First-principles data

monoclinic ordered Sn0.25Ge0.75S (space group C2/m) by PET-OMAD-S (machine-learned potential) => minimum optical phonon frequency ω_min at the Γ point (imaginary modes negative) -70.16 cm-1
MgCdS2 (space group R3m) by RPBE => minimum optical phonon frequency ω_min at the Γ point (imaginary modes negative) 62.27 cm-1
trigonal InAl2NP2 (space group P3m1), fixed GaAl2NP2 cell by DFT (PBE) => minimum optical phonon frequency ω_min at the Γ point (imaginary modes negative) 32.95 cm-1
wurtzite aluminium nitride (space group P63mc), +2% [0001] uniaxial strain by BLYP => minimum optical phonon frequency ω_min at the Γ point (imaginary modes negative) 241.1 cm-1, one-third of the trace of the high-frequency dielectric tensor 4.417, orientationally averaged refractive index in the long-wavelength limit 2.102, birefringence (ne − no) 0.058; vs lab value: unstrained AlN (P63mc): electronic permittivity = 4.6; unstrained AlN (wurtzite, P63mc): refractive index = 2.2 (300 K)
wurtzite aluminium antimonide (space group P63mc) by r2SCAN+rVV10 => minimum optical phonon frequency ω_min at the Γ point (imaginary modes negative) 48.49 cm-1
orthorhombic barium dibromide (space group Pnma) by DFT (PBEsol) => minimum optical phonon frequency ω_min at the Γ point (imaginary modes negative) 28.09 cm-1, one-third of the trace of the high-frequency dielectric tensor 3.853, orientationally averaged refractive index in the long-wavelength limit 1.963; vs lab value: refractive index = 1.75 (orthorhombic, at 589 nm)
α-nickel sulphide (space group P63/mmc), (0001) biaxial strain, ε = -1% by MACE-MPA-0 (machine-learned potential) => minimum optical phonon frequency ω_min at the Γ point (imaginary modes negative) 82.55 cm-1
beta-GaSe (space group P63/mmc), +1.6% biaxial strain in the (0001) plane by PBE+D3(BJ) => minimum optical phonon frequency ω_min at the Γ point (imaginary modes negative) 19.61 cm-1
AlB2-type yttrium diboride (space group P6/mmm), ε = -3% along [11-20], all other strain components zero by DFT (PBEsol) => minimum optical phonon frequency ω_min at the Γ point (imaginary modes negative) 361.9 cm-1
1T-hafnium(IV) selenide by r2SCAN+rVV10 => minimum optical phonon frequency ω_min at the Γ point (imaginary modes negative) 104.1 cm-1
cubic zinc(II) sulfate (space group F-43m), external pressure of 1.5 GPa by PET-OMat-S (machine-learned potential) => minimum optical phonon frequency ω_min at the Γ point (imaginary modes negative) -139.8 cm-1
rhombohedral YGaO3 (space group R32) by DFT (PBEsol) => minimum optical phonon frequency ω_min at the Γ point (imaginary modes negative) 128.3 cm-1
Ag2Se (space group I4/mmm), +1% biaxial strain in the (001) plane by PET-OMat-S (machine-learned potential) => minimum optical phonon frequency ω_min at the Γ point (imaginary modes negative) 28.92 cm-1
rhombohedral TaWMoN3 (space group R3), (0001) biaxial strain, ε = -1.5% by DFT (PBE) => minimum optical phonon frequency ω_min at the Γ point (imaginary modes negative) 165.6 cm-1
CuAu-ordered In0.5Ga0.5Sb by rSCAN => minimum optical phonon frequency ω_min at the Γ point (imaginary modes negative) 51.82 cm-1
InBNSb (space group P3m1) by DFT (PBEsol) => minimum optical phonon frequency ω_min at the Γ point (imaginary modes negative) 63.72 cm-1